CoS$_2$O$_6$F$_2$ in P-3; LDA+U; net spin moment 0.3 μB/atom